Relaxed structures from a DFT study of these cases:
- an O vacancy with added 2 H near the interface of Al2O3 on GaN(0001)
- an O vacancy near the interface of Al2O3 on GaN(0001)

They can include metastable forms and reference structures, such as a clean host or a free molecule. Learned potentials proposed many of the starting structures, and made any amorphous part.

A periodic cell (Al52Ga75H6N75O78, charge +4), relaxed in HSE06:
286
Lattice="11.4785 0 0 -0.4415 11.47 0 -0.3313 -0.3754 23.6772" pbc="T T T"
N 2.559 4.008 0.039
N 0.823 10.09 0.044
N 8.773 2.46 0.128
N 7.891 5.514 0.053
N 0.357 1.694 0.201
N 10.983 4.786 0.157
N 4.784 6.294 0.167
N 3.947 9.365 0.186
N 6.56 0.179 0.252
N 1.71 7.067 0.269
N 10.064 7.847 0.315
N 6.993 8.564 0.304
N 9.182 10.898 0.276
Ga 5.18 1.495 0.68
Ga 2.175 2.208 0.704
Ga 7.387 3.744 0.689
Ga 4.329 4.486 0.742
Ga 10.502 3.009 0.803
Ga 1.262 5.244 0.811
Ga 9.607 6.013 0.834
Ga 6.576 6.734 0.843
Ga 3.5 7.583 0.839
Ga 2.573 10.629 0.75
Ga 10.993 11.347 0.81
Ga 8.323 0.734 0.868
Ga 0.37 8.359 0.856
Ga 5.673 9.856 0.892
Ga 8.738 9.11 0.95
N 5.191 1.453 2.664
N 2.119 2.209 2.672
N 10.508 2.976 2.743
N 7.401 3.735 2.678
N 4.312 4.498 2.704
N 2.548 10.625 2.71
N 10.96 11.378 2.749
N 8.296 0.694 2.79
N 1.238 5.265 2.751
N 9.618 6.022 2.775
N 6.534 6.783 2.777
N 3.444 7.568 2.77
N 0.36 8.334 2.785
N 5.647 9.864 2.808
N 8.737 9.101 2.854
Ga 3.435 0.941 3.339
Ga 5.642 3.225 3.332
Ga 6.512 0.198 3.382
Ga 0.361 1.7 3.364
Ga 8.729 2.489 3.377
Ga 2.555 3.979 3.363
Ga 10.95 4.754 3.396
Ga 7.849 5.497 3.385
Ga 4.759 6.274 3.378
Ga 1.677 7.046 3.401
Ga 10.068 7.807 3.418
Ga 6.961 8.573 3.428
Ga 3.865 9.36 3.392
Ga 0.8 10.116 3.409
Ga 9.189 10.895 3.423
N 6.506 0.182 5.332
N 3.411 0.934 5.304
N 0.334 1.689 5.326
N 8.724 2.472 5.336
N 5.63 3.227 5.299
N 2.526 3.982 5.329
N 7.834 5.514 5.335
N 4.739 6.287 5.334
N 3.847 9.353 5.343
N 10.927 4.749 5.354
N 1.645 7.042 5.354
N 10.047 7.808 5.369
N 6.951 8.584 5.372
N 0.769 10.104 5.358
N 9.172 10.879 5.369
Ga 5.171 1.448 5.933
Ga 4.299 4.495 5.925
Ga 11.376 -0.087 5.991
Ga 8.277 0.683 5.955
Ga 2.089 2.197 5.96
Ga 10.494 2.96 5.968
Ga 7.391 3.736 5.952
Ga 1.207 5.26 5.978
Ga 9.593 6.023 5.97
Ga 6.512 6.79 5.954
Ga 3.409 7.564 5.954
Ga 0.327 8.321 5.992
Ga 8.725 9.09 5.984
Ga 5.616 9.867 5.953
Ga 2.526 10.629 5.968
N 8.271 0.666 7.914
N 5.151 1.444 7.893
N 2.066 2.189 7.938
N 10.487 2.943 7.943
N 7.383 3.738 7.917
N 4.28 4.5 7.885
N 9.565 6.023 7.932
N 6.499 6.803 7.915
N 3.38 7.567 7.92
N 5.591 9.871 7.913
N 2.497 10.624 7.931
N -0.111 -0.104 7.962
N 1.175 5.259 7.966
N 0.305 8.311 7.965
N 8.714 9.085 7.953
Ga 6.494 0.192 8.506
Ga 3.4 0.924 8.547
Ga 8.705 2.446 8.52
Ga 5.608 3.222 8.479
Ga 2.523 3.975 8.504
Ga 10.858 4.742 8.548
Ga 4.723 6.295 8.466
Ga 6.923 8.604 8.507
Ga 3.822 9.358 8.519
Ga 0.315 1.661 8.598
Ga 7.805 5.526 8.554
Ga 1.627 7.049 8.565
Ga 10.018 7.787 8.581
Ga 0.754 10.083 8.597
Ga 9.155 10.873 8.565
N 5.594 3.233 10.44
N 4.704 6.309 10.414
N 6.478 0.233 10.464
N 3.392 0.919 10.532
N 8.694 2.446 10.472
N 2.529 3.973 10.483
N 10.797 4.735 10.535
N 6.884 8.646 10.474
N 3.789 9.367 10.486
N 9.158 10.864 10.541
N 0.305 1.619 10.636
N 7.751 5.538 10.553
N 1.619 7.021 10.601
N 9.99 7.762 10.568
N 0.754 10.025 10.593
Ga 7.36 3.712 11.036
Ga 4.31 4.53 10.971
Ga 1.139 5.196 10.97
Ga 6.425 6.854 11.049
Ga 3.414 7.58 11.043
Ga 5.554 9.951 11.017
Ga 5.157 1.484 11.067
Ga 2.094 2.196 11.121
Ga 10.425 2.917 11.091
Ga 8.661 9.093 11.057
Ga 8.246 0.67 11.16
Ga 0.261 8.253 11.226
Ga 2.488 10.617 11.183
Ga 9.482 6.016 11.263
Ga -0.574 11.255 11.255
H 8.263 0.659 12.709
O 4.713 4.671 12.85
O 0.858 4.98 12.809
O 7.298 3.358 12.879
O 6.367 7.332 12.897
O 3.835 7.515 12.903
O 8.734 8.922 12.938
O 5.155 10.169 12.868
O 4.996 1.673 13.01
O 1.953 2.458 12.985
O 10.388 2.909 13.088
O -0.388 10.567 13.128
O 2.479 10.932 13.093
O 8.996 6.144 13.203
O 0.028 7.892 13.187
Al 0.55 3.427 13.639
Al 5.146 8.564 13.608
Al 5.599 3.287 13.695
Al 7.939 7.526 13.687
Al 4.542 0.035 13.759
Al 3.964 5.973 13.773
Al 0.738 6.402 13.842
Al 8.733 2.901 13.872
Al 10.22 9.154 13.908
Al 1.045 10.936 14.25
Al 2.824 2.445 14.547
O 2.347 6.115 14.543
O 8.619 1.307 14.799
O 4.123 3.575 14.998
O -0.291 5.584 15.001
Al 9.354 5.763 14.984
O 6.635 8.506 14.988
O 0.519 0.686 15.139
H 3.132 9.244 15.058
O 4.112 9.178 15.064
O 5.701 0.064 15.158
O 3.4 0.889 15.154
O 6.582 2.981 15.203
O 1.318 3.14 15.246
O 8.937 4.05 15.157
O 9.295 7.811 15.195
O 9.35 10.297 15.243
Al 10.224 0.544 15.317
O 1.265 9.569 15.35
O 4.623 6.386 15.387
Al 6.979 1.255 15.473
O 7.437 5.938 15.613
Al 8.013 9.341 15.91
Al 6.144 7.046 16.076
Al 2.905 6.379 16.193
Al 7.456 4.213 16.286
Al 5.179 9.798 16.413
Al 4.546 0.892 16.61
O 10.402 1.728 16.618
Al 0.689 2.098 16.626
Al 4.396 3.939 16.744
Al 0.139 5.38 16.713
O 1.294 7.037 16.77
O 6.906 10.432 16.789
Al 0.92 8.909 16.901
O 9.893 5.885 17.007
O 6.342 1.397 17.125
Al 9.607 7.582 17.24
O 5.23 8.085 17.227
O 7.909 8.074 17.262
O 3.946 2.373 17.426
O 5.962 4.561 17.38
O 3.201 5.14 17.385
O 10.7 8.921 17.426
O 0.346 3.813 17.487
O 4.191 10.805 17.499
O 8.551 3.853 17.739
Al 9.53 2.435 17.938
O 1.492 1.31 17.973
Al 7.178 0.233 18.068
H 7.456 8.165 18.174
O 1.63 9.678 18.365
O 8.637 1.02 18.51
Al 9.124 5.3 18.756
Al 5.065 7.731 18.98
Al 1.618 -0.069 19.075
O 9.733 7.244 19.066
Al 3.501 2.353 19.185
Al 10.319 9.328 19.201
Al 5.954 4.704 19.262
O 4.67 6.051 19.335
O -0.561 11.018 19.252
O 10.588 2.243 19.354
Al 0.381 3.513 19.356
O 2.233 3.643 19.423
O 10.764 4.992 19.442
Al 2.957 5.324 19.381
O 8.721 10.116 19.419
Al 4.149 10.65 19.416
O 5.953 10.897 19.407
O 3.41 0.558 19.51
O 1.667 6.612 19.451
O 6.654 8.162 19.472
O 3.777 8.822 19.465
Al 9.941 0.51 19.644
O 4.957 3.297 19.724
O 7.61 5.224 19.718
Al 1.983 8.415 19.693
Al -0.165 6.669 19.916
Al 7.134 9.722 19.948
O 0.169 8.498 20.1
O 1.199 11.131 21.079
O 6.807 2.109 21.343
O 0.559 3.646 21.282
O 3.122 5.163 21.285
O 3.997 10.636 21.335
O 9.353 0.641 21.359
O 3.44 2.26 21.432
O 5.864 4.824 21.507
O 2.098 8.603 21.496
Al 5.334 2.962 21.61
O 9.009 3.872 21.592
O 10.778 6.315 21.599
Al 3.165 0.435 21.707
Al 7.653 5.153 21.704
O 8.019 6.969 21.729
O 4.989 7.688 21.682
O 10.063 9.268 21.718
O 7.264 9.693 21.682
Al 2.276 3.655 21.819
Al 0.54 9.585 21.797
Al 8.4 2.149 21.935
Al 10.646 4.51 21.974
Al 4.543 5.931 21.998
Al 3.725 9.008 22.014
Al 8.808 10.488 22.138
Al 9.644 7.548 22.178
Al 6.697 8.076 22.159
H 6.255 -0.238 22.911
H -0.005 1.305 22.86
H 1.383 6.727 22.929
N 3.11 0.524 23.648
N 5.286 2.881 23.633

A periodic cell (Al52Ga75H6N75O78, charge +3, net moment 1 μB), relaxed in HSE06:
286
Lattice="11.4785 0 0 -0.4415 11.47 0 -0.3313 -0.3754 23.6772" pbc="T T T"
N 2.558 4.012 0.04
N 7.887 5.513 0.05
N 0.821 10.091 0.036
N 8.769 2.462 0.133
N 10.981 4.788 0.142
N 6.556 0.18 0.248
N 0.356 1.696 0.199
N 4.776 6.294 0.163
N 3.936 9.368 0.172
N 1.706 7.069 0.262
N 10.061 7.845 0.308
N 6.987 8.562 0.276
N 9.18 10.898 0.278
Ga 5.176 1.496 0.676
Ga 2.174 2.212 0.7
Ga 7.382 3.746 0.687
Ga 4.327 4.488 0.741
Ga 2.569 10.632 0.742
Ga 10.501 3.014 0.796
Ga 1.257 5.246 0.802
Ga 9.604 6.011 0.824
Ga 6.572 6.737 0.828
Ga 3.497 7.586 0.83
Ga 0.366 8.361 0.847
Ga 10.992 11.346 0.805
Ga 8.32 0.735 0.866
Ga 8.729 9.105 0.936
Ga 5.67 9.852 0.873
N 5.191 1.453 2.663
N 2.12 2.211 2.67
N 10.51 2.978 2.739
N 7.402 3.736 2.679
N 4.313 4.5 2.704
N 1.239 5.267 2.745
N 2.549 10.627 2.705
N 10.962 11.379 2.745
N 8.296 0.695 2.789
N 9.619 6.022 2.768
N 6.535 6.785 2.767
N 3.445 7.57 2.764
N 0.361 8.336 2.779
N 8.736 9.1 2.843
N 5.648 9.864 2.794
Ga 3.437 0.942 3.337
Ga 5.643 3.226 3.332
Ga 6.512 0.197 3.378
Ga 0.362 1.702 3.362
Ga 8.731 2.49 3.375
Ga 2.557 3.982 3.361
Ga 10.952 4.756 3.393
Ga 7.849 5.5 3.38
Ga 4.762 6.277 3.374
Ga 1.679 7.048 3.397
Ga 10.069 7.807 3.41
Ga 6.961 8.574 3.421
Ga 3.868 9.363 3.387
Ga 0.802 10.117 3.406
Ga 9.19 10.894 3.416
N 6.509 0.182 5.329
N 3.416 0.934 5.302
N 0.34 1.691 5.323
N 8.729 2.474 5.334
N 5.634 3.227 5.298
N 2.533 3.984 5.326
N 10.933 4.752 5.35
N 7.839 5.517 5.331
N 4.747 6.29 5.33
N 1.653 7.044 5.35
N 3.854 9.355 5.339
N 10.053 7.808 5.36
N 6.955 8.586 5.365
N 0.776 10.105 5.355
N 9.177 10.881 5.362
Ga 5.175 1.449 5.938
Ga 4.305 4.498 5.927
Ga 11.382 -0.086 5.991
Ga 8.282 0.684 5.954
Ga 2.095 2.198 5.962
Ga 10.5 2.963 5.969
Ga 7.395 3.739 5.953
Ga 1.213 5.262 5.98
Ga 9.6 6.025 5.97
Ga 6.519 6.795 5.958
Ga 3.417 7.567 5.954
Ga 0.333 8.321 5.991
Ga 8.732 9.091 5.979
Ga 5.622 9.867 5.959
Ga 2.533 10.629 5.972
N 8.277 0.669 7.911
N 5.155 1.445 7.896
N 2.076 2.189 7.936
N 10.496 2.949 7.94
N 7.389 3.74 7.917
N 4.292 4.505 7.884
N 9.576 6.023 7.929
N 6.513 6.811 7.917
N 3.395 7.57 7.915
N 8.728 9.085 7.94
N 5.603 9.872 7.919
N 2.509 10.624 7.934
N -0.102 -0.103 7.958
N 1.187 5.26 7.963
N 0.315 8.309 7.959
Ga 6.501 0.195 8.514
Ga 8.714 2.45 8.521
Ga 5.613 3.224 8.488
Ga 2.536 3.974 8.509
Ga 4.737 6.3 8.475
Ga 6.945 8.612 8.522
Ga 3.833 9.357 8.533
Ga 3.404 0.924 8.561
Ga 0.324 1.664 8.601
Ga 10.871 4.747 8.556
Ga 7.817 5.528 8.559
Ga 1.645 7.052 8.568
Ga 10.027 7.789 8.586
Ga 0.763 10.08 8.6
Ga 9.162 10.871 8.566
N 5.597 3.231 10.445
N 4.73 6.317 10.418
N 6.484 0.24 10.469
N 3.391 0.917 10.548
N 8.706 2.454 10.47
N 2.548 3.97 10.479
N 10.818 4.743 10.542
N 6.922 8.662 10.484
N 3.804 9.366 10.501
N 9.164 10.867 10.528
N 0.313 1.625 10.624
N 7.769 5.536 10.551
N 1.649 7.024 10.584
N 10.004 7.759 10.559
N 0.763 10.018 10.585
Ga 7.364 3.713 11.037
Ga 4.322 4.541 10.987
Ga 1.166 5.204 10.968
Ga 5.574 9.954 11.029
Ga 5.158 1.481 11.09
Ga 2.094 2.204 11.144
Ga 10.44 2.925 11.097
Ga 6.456 6.864 11.055
Ga 3.438 7.575 11.077
Ga 8.706 9.102 11.113
Ga 8.26 0.674 11.153
Ga 0.276 8.237 11.23
Ga 2.49 10.61 11.197
Ga -0.569 11.259 11.245
Ga 9.496 6.021 11.279
H 8.288 0.669 12.701
O 0.956 4.989 12.802
O 7.283 3.343 12.874
O 4.705 4.681 12.855
O 6.451 7.376 12.875
O 3.88 7.487 12.931
O 5.173 10.162 12.874
O 4.976 1.655 13.024
O 1.916 2.46 13.003
O 8.891 8.93 12.98
O 10.386 2.943 13.081
O 0.078 7.837 13.14
O -0.409 10.625 13.066
O 2.454 10.907 13.124
O 8.999 6.135 13.207
Al 5.211 8.542 13.605
Al 5.575 3.286 13.695
Al 0.53 3.493 13.684
Al 8.02 7.582 13.697
Al 4.527 -0.007 13.798
Al 8.726 2.89 13.852
Al 3.942 5.949 13.854
Al 0.747 6.374 13.868
Al 10.413 9.152 14.048
Al 0.964 10.953 14.196
Al 2.805 2.442 14.552
O 2.333 6.16 14.628
O 8.61 1.307 14.783
O -0.316 5.404 14.916
O 4.083 3.608 14.975
Al 9.327 5.717 14.987
O 6.762 8.491 14.967
O 4.214 9.257 15.04
O 0.507 0.724 15.119
O 5.714 0.076 15.175
O 3.405 0.894 15.171
O 6.54 2.98 15.202
O 8.899 4.005 15.163
O 9.388 7.77 15.233
O 0.625 9.485 15.194
Al 10.207 0.542 15.312
O 1.32 3.149 15.274
O 9.348 10.312 15.266
O 4.694 6.391 15.383
H 3.448 8.738 15.364
Al 6.981 1.272 15.476
O 7.463 5.921 15.641
Al 8.052 9.357 15.947
Al 6.186 7.062 16.058
Al 7.428 4.199 16.298
Al 2.783 6.6 16.306
Al 5.219 9.85 16.439
Al 4.557 0.939 16.617
O 10.383 1.687 16.637
Al 0.669 2.076 16.613
Al 4.333 4.036 16.71
Al 0.071 5.294 16.666
O 0.963 6.921 16.775
Al 0.821 8.838 16.831
O 6.936 10.458 16.81
O 9.841 5.813 16.967
O 6.354 1.422 17.134
Al 9.637 7.53 17.205
O 5.331 8.146 17.222
O 7.945 8.071 17.273
O 3.942 2.435 17.402
O 5.929 4.567 17.376
O 3.141 5.218 17.384
O 0.271 3.751 17.493
O 10.628 8.937 17.458
O 4.203 10.848 17.509
O 8.518 3.825 17.758
O 1.504 1.299 17.941
Al 9.542 2.439 17.95
Al 7.183 0.26 18.083
H 7.508 8.163 18.169
O 1.573 9.675 18.286
O 8.634 1.037 18.548
Al 9.111 5.291 18.75
Al 5.054 7.75 18.946
Al 1.61 -0.075 19.036
O 9.718 7.16 19.036
Al 3.495 2.372 19.153
Al 5.936 4.707 19.238
Al 10.311 9.361 19.181
Al 2.94 5.346 19.345
O 4.663 6.066 19.328
O -0.568 11.04 19.259
O 10.592 2.231 19.378
Al 0.375 3.501 19.358
O 2.224 3.651 19.403
O 1.655 6.626 19.438
O 3.76 8.848 19.438
Al 4.149 10.67 19.411
O 5.951 10.916 19.415
O 3.401 0.575 19.503
O 10.75 4.958 19.464
O 6.616 8.165 19.55
O 8.715 10.121 19.451
Al 1.962 8.429 19.638
Al 9.937 0.522 19.666
O 4.951 3.297 19.729
O 7.589 5.212 19.721
Al -0.178 6.658 19.884
Al 7.12 9.734 19.957
O 0.14 8.501 20.074
O 1.196 11.128 21.069
O 0.562 3.633 21.288
O 3.107 5.168 21.273
O 3.989 10.643 21.329
O 9.351 0.646 21.379
O 6.797 2.106 21.356
O 3.436 2.267 21.444
O 5.849 4.825 21.521
O 2.082 8.608 21.46
Al 5.323 2.967 21.604
O 9.001 3.87 21.593
O 10.783 6.319 21.587
Al 3.155 0.442 21.694
Al 7.64 5.15 21.687
O 8.019 6.964 21.724
O 4.96 7.688 21.689
O 10.062 9.267 21.73
O 7.255 9.707 21.693
Al 2.276 3.66 21.817
Al 0.532 9.582 21.779
Al 8.393 2.152 21.939
Al 10.644 4.512 21.948
Al 4.525 5.934 21.987
Al 3.705 9.009 21.994
Al 6.683 8.074 22.115
Al 8.804 10.486 22.138
Al 9.644 7.543 22.17
H 6.255 -0.233 22.907
H -0.006 1.308 22.858
H 1.377 6.727 22.922
N 3.105 0.527 23.643
N 5.282 2.882 23.638

A periodic cell (Al52Ga75H6N75O78, charge +2), relaxed in HSE06:
286
Lattice="11.4785 0 0 -0.4415 11.47 0 -0.3313 -0.3754 23.6772" pbc="T T T"
N 0.781 10.034 0.034
N 2.536 3.962 0.055
N 7.868 5.47 0.052
N 4.74 6.233 0.147
N 6.537 0.15 0.241
N 0.335 1.651 0.206
N 8.745 2.427 0.151
N 10.956 4.748 0.183
N 6.952 8.529 0.151
N 3.898 9.341 0.171
N 1.683 7.025 0.259
N 10.038 7.798 0.31
N 9.15 10.847 0.281
Ga 5.165 1.455 0.69
Ga 2.152 2.164 0.715
Ga 7.367 3.714 0.7
Ga 2.535 10.591 0.744
Ga 10.479 2.967 0.809
Ga 4.308 4.449 0.755
Ga 1.24 5.207 0.814
Ga 9.575 5.976 0.838
Ga 6.549 6.727 0.768
Ga 3.481 7.548 0.814
Ga 0.339 8.314 0.849
Ga 5.661 9.804 0.826
Ga 10.96 11.298 0.796
Ga 8.301 0.695 0.867
Ga 8.673 9.051 0.896
N 5.188 1.428 2.67
N 2.118 2.184 2.679
N 10.507 2.949 2.749
N 7.397 3.712 2.688
N 4.31 4.472 2.712
N 6.53 6.768 2.729
N 2.542 10.604 2.705
N 10.957 11.35 2.739
N 8.291 0.671 2.789
N 1.24 5.24 2.751
N 9.614 5.995 2.775
N 3.442 7.545 2.751
N 0.358 8.307 2.777
N 8.722 9.07 2.814
N 5.646 9.838 2.762
Ga 3.437 0.916 3.345
Ga 5.641 3.2 3.341
Ga 6.509 0.166 3.37
Ga 0.36 1.672 3.365
Ga 8.728 2.465 3.38
Ga 2.556 3.956 3.371
Ga 10.951 4.731 3.394
Ga 7.839 5.484 3.369
Ga 4.765 6.257 3.359
Ga 1.681 7.024 3.397
Ga 10.061 7.787 3.396
Ga 6.954 8.551 3.405
Ga 3.871 9.338 3.372
Ga 0.799 10.091 3.402
Ga 9.184 10.863 3.401
N 6.521 0.173 5.32
N 3.434 0.926 5.309
N 0.36 1.681 5.323
N 8.744 2.461 5.336
N 5.648 3.216 5.303
N 2.551 3.973 5.33
N 10.954 4.74 5.347
N 7.852 5.508 5.321
N 4.763 6.279 5.316
N 1.674 7.031 5.345
N 10.072 7.8 5.342
N 6.97 8.579 5.349
N 3.872 9.345 5.326
N 0.795 10.094 5.347
N 9.193 10.871 5.349
Ga 5.195 1.44 5.95
Ga 4.323 4.493 5.931
Ga 6.533 6.789 5.947
Ga 8.293 0.669 5.953
Ga 2.115 2.191 5.972
Ga 10.518 2.953 5.968
Ga 7.411 3.731 5.952
Ga 1.235 5.252 5.986
Ga 9.62 6.018 5.955
Ga 3.439 7.558 5.954
Ga 0.355 8.31 5.982
Ga 8.753 9.08 5.965
Ga 5.639 9.861 5.955
Ga 2.554 10.619 5.971
Ga -0.518 11.374 5.983
N -0.058 -0.096 7.942
N 8.297 0.666 7.91
N 5.19 1.456 7.91
N 2.114 2.203 7.944
N 10.531 2.952 7.934
N 7.421 3.743 7.912
N 4.325 4.513 7.886
N 9.621 6.027 7.906
N 6.546 6.818 7.895
N 3.436 7.573 7.911
N 0.364 8.311 7.94
N 8.779 9.087 7.917
N 5.639 9.885 7.909
N 2.549 10.631 7.928
N 1.229 5.261 7.964
Ga 6.523 0.2 8.55
Ga 8.75 2.448 8.509
Ga 5.644 3.241 8.503
Ga 2.58 3.987 8.536
Ga 7.86 5.543 8.531
Ga 4.779 6.305 8.489
Ga 6.991 8.622 8.496
Ga 3.876 9.363 8.537
Ga 9.207 10.878 8.545
Ga 3.438 0.932 8.568
Ga 0.36 1.671 8.599
Ga 10.912 4.755 8.556
Ga 1.686 7.056 8.578
Ga 10.084 7.79 8.573
Ga 0.805 10.081 8.598
N 4.798 6.33 10.425
N 7.009 8.688 10.43
N 6.496 0.259 10.525
N 8.754 2.457 10.454
N 5.649 3.273 10.466
N 2.612 3.994 10.518
N 10.872 4.762 10.531
N 7.837 5.559 10.498
N 10.098 7.769 10.536
N 3.868 9.384 10.489
N 9.235 10.9 10.49
N 3.425 0.947 10.553
N 0.361 1.654 10.615
N 1.708 7.031 10.576
N 0.826 10.031 10.567
Ga 7.441 3.748 10.973
Ga 1.212 5.223 11.004
Ga 6.538 6.895 11.041
Ga 8.311 0.673 11.147
Ga 5.163 1.535 11.125
Ga 2.125 2.231 11.145
Ga 10.485 2.951 11.085
Ga 4.382 4.584 11.071
Ga 3.498 7.595 11.088
Ga 8.8 9.127 11.055
Ga 5.649 9.919 11.059
Ga 2.554 10.623 11.191
Ga -0.5 11.281 11.246
Ga 9.548 6.051 11.265
Ga 0.361 8.256 11.265
H 8.377 0.623 12.685
O 7.425 3.46 12.843
O 1.009 4.96 12.827
O 6.621 7.421 12.799
O 3.884 7.524 12.894
O 9.117 9.019 12.886
O 5.358 9.967 12.889
O 4.794 2.129 13.002
O 10.438 2.994 13.044
O 4.786 4.792 12.975
O -0.231 10.748 13.044
O 1.963 2.411 13.071
O 9.017 6.201 13.132
O 2.586 10.928 13.09
O 0.303 7.906 13.195
Al 5.819 3.479 13.624
Al 8.162 7.762 13.631
Al 0.597 3.432 13.711
Al 8.821 2.993 13.847
Al 5.352 8.343 13.804
Al 4.061 6.118 13.931
Al 0.874 6.368 13.915
Al 4.155 10.718 13.949
Al 3.375 2.173 14.139
Al 10.579 9.274 14.058
Al 1.509 -0.156 14.238
O 8.492 1.443 14.675
O 2.476 5.934 14.682
O -0.358 5.52 14.846
O 6.983 8.652 14.835
O 0.231 1.083 14.875
Al 9.353 5.86 14.904
O 5.348 0.497 14.973
O 5.195 6.851 14.999
O 4.23 9.318 14.989
O 9.6 7.746 15.114
O 9.381 10.338 15.148
Al 9.99 0.592 15.197
O 2.895 0.82 15.213
O 6.502 3.117 15.243
O 9.045 4.074 15.191
O 3.817 3.558 15.252
O 0.605 9.919 15.302
Al 6.883 1.2 15.531
O 1.073 3.495 15.478
O 7.598 5.972 15.762
Al 7.937 9.696 15.933
Al 2.432 4.718 16.007
Al 6.523 7.356 16.132
Al 7.53 4.255 16.338
Al 4.297 0.697 16.526
Al 0.467 1.81 16.54
Al -0.265 4.755 16.479
O 7.147 11.154 16.481
O 10.174 1.354 16.748
Al 3.907 8.963 16.657
Al 4.648 3.522 16.907
O 1.154 5.695 16.895
H 2.545 8.158 16.852
O 9.882 5.895 17.016
Al 9.595 7.683 17.017
Al 0.533 10.092 17.049
O 6.05 1.493 17.137
O 7.939 8.336 17.088
O 5.294 7.992 17.328
O 3.87 10.626 17.42
O 1.149 0.433 17.527
O 3.723 2.1 17.512
O 6.077 4.397 17.489
O 3.398 4.716 17.509
O 10.633 9.049 17.511
O -0.102 3.307 17.588
H 1.362 6.151 17.726
O 8.631 3.82 17.756
Al 7.08 0.419 18.037
Al 9.615 2.395 18.038
O 1.529 9.762 18.554
Al 9.105 5.358 18.693
O 8.46 1.18 18.755
Al 5.056 7.631 19.037
O 9.682 7.237 19.055
O 5.8 10.838 19.194
Al 1.461 -0.158 19.316
Al 3.492 2.293 19.283
Al 5.967 4.656 19.288
Al 2.978 5.164 19.292
O 1.642 6.52 19.325
Al 10.145 9.181 19.277
Al 3.972 10.566 19.299
O 2.092 3.462 19.415
O 10.718 4.923 19.445
O 4.66 5.962 19.401
O 3.702 8.725 19.377
O 8.582 10.121 19.392
O 10.626 2.036 19.523
Al 0.254 3.421 19.482
O -0.691 10.889 19.516
O 3.2 0.534 19.556
Al 1.911 8.337 19.615
Al 9.784 0.411 19.716
O 4.925 3.248 19.731
O 7.614 5.192 19.738
Al -0.23 6.603 19.88
O 6.449 8.118 19.93
Al 6.989 9.741 19.884
O 0.109 8.392 20.122
O 3.065 5.052 21.233
O 1.119 11.114 21.214
O 3.914 10.57 21.261
O 9.277 0.589 21.443
O 6.752 2.042 21.386
O 3.423 2.216 21.447
O 0.503 3.602 21.352
O 2.034 8.546 21.447
O 5.835 4.764 21.521
O 8.971 3.811 21.619
O 10.738 6.251 21.593
Al 3.133 0.381 21.728
Al 5.307 2.925 21.651
Al 7.632 5.113 21.69
O 7.989 6.908 21.736
O 4.811 7.604 21.732
O 9.964 9.194 21.692
O 7.158 9.766 21.651
Al 2.227 3.594 21.845
Al 0.468 9.501 21.776
Al 6.602 8.055 21.887
Al 8.355 2.094 21.952
Al 10.589 4.474 22.009
Al 4.467 5.861 21.961
Al 3.641 8.953 21.994
Al 8.717 10.429 22.144
Al 9.593 7.479 22.172
H 6.258 -0.254 22.901
H -0.028 1.26 22.865
H 1.346 6.685 22.919
N 3.095 0.488 23.66
N 5.26 2.844 23.657
